Calculated properties

Formula  Symmetry  System  Theory  Remark  V/N [Å³/atom]
Al2C2Cr3Mo  P3m1  (10-10) plane strained biaxially by +1%  DFT (r2SCAN)  -  11.7
CrPd2Rh  P4/mmm  -  DFT (r2SCAN)  doubtful  14.4